Simulation summary

## tetragonal GaAu2Ti3 (space group P4/mmm)
DFT-r2SCAN results
μ_0M_s: 0.096 T
spin polarization at E_F: 6 %

## trigonal Be8PtV3 (space group P3m1)
DFT-r2SCAN results
μ_0M_s: 0.11 T
spin polarization at E_F: 64 %

## triclinic V2PaSr3O9 (space group P1)
r2SCAN+U results
μ_0M_s: 0.18 T

## monoclinic Rh2CaBa3O9 (space group C2/c)
DFT-r2SCAN results
μ_0M_s: 0.21 T
spin polarization at E_F: -100 %

## Cs2AgMnSe4 (space group Fddd)
r2SCAN+rVV10 results
μ_0M_s: 0.091 T
spin polarization at E_F: 84 %

## hexagonal Rh3Gd5 (space group P6_3/mcm)
DFT-r2SCAN results
μ_0M_s: 2.26 T
spin polarization at E_F: 37 %

## orthorhombic MnZnMgSiO6 (space group Cmce)
r2SCAN+U results
μ_0M_s: 0.33 T

## hexagonal Co5Fe (space group P-62m)
DFT-r2SCAN results
μ_0M_s: 2.06 T
spin polarization at E_F: -77 %

## tetragonal Y3PN5 (space group I4/mcm)
DFT-r2SCAN results
μ_0M_s: 0.081 T
spin polarization at E_F: -64 %

## rhombohedral Pa2O4F (space group R-3m)
DFT-r2SCAN results
μ_0M_s: 0.12 T
spin polarization at E_F: 100 %

## tetragonal Pt5MnSi (space group P4/mmm)
DFT-r2SCAN results
μ_0M_s: 0.48 T
spin polarization at E_F: 18 %

## hexagonal Al3Y5 (space group P6_3/mcm)
DFT-r2SCAN results
μ_0M_s: 0.054 T
spin polarization at E_F: -26 %

## VFe14Co (space group Cmmm)
DFT-r2SCAN results
μ_0M_s: 2.20 T
spin polarization at E_F: -45 %

## VFeRhPt (space group Pmmm)
DFT-r2SCAN results
μ_0M_s: 0.37 T
spin polarization at E_F: -75 %

## orthorhombic CoFe (space group Imma)
DFT-r2SCAN results
μ_0M_s: 2.41 T
spin polarization at E_F: -43 %
experimental value: CoFe (phase not stated): saturation magnetisation = 2.4 T (298 K)

## triclinic OsPbBa2O6 (space group P-1)
DFT-r2SCAN results
μ_0M_s: 0.15 T
spin polarization at E_F: 100 %

## orthorhombic AlCa5 (space group Pnma)
DFT-r2SCAN results
μ_0M_s: 0.022 T
spin polarization at E_F: -3 %

## CePaN2Se (space group I4mm)
DFT-r2SCAN results
μ_0M_s: 0.12 T
spin polarization at E_F: 95 %

## tetragonal CrPdO4 (space group I4_1md)
DFT-r2SCAN results
μ_0M_s: 0.39 T
spin polarization at E_F: 100 %

## Ba2YbIrO6 (space group Fm-3m)
DFT-r2SCAN results
μ_0M_s: 0.24 T
spin polarization at E_F: -100 %

## rhombohedral Co3YH2 (space group R-3m)
DFT-r2SCAN results
μ_0M_s: 0.65 T
spin polarization at E_F: -39 %

## tetragonal ZnNi9Zr2 (space group P4/mmm)
DFT-r2SCAN results
μ_0M_s: 0.095 T
spin polarization at E_F: -61 %

## cubic RhCo6Sc12 (space group Im-3)
DFT-r2SCAN results
μ_0M_s: 0.020 T
spin polarization at E_F: -36 %

## orthorhombic CuAgF3 (space group Imma)
DFT-r2SCAN results
μ_0M_s: 0.19 T
spin polarization at E_F: -100 %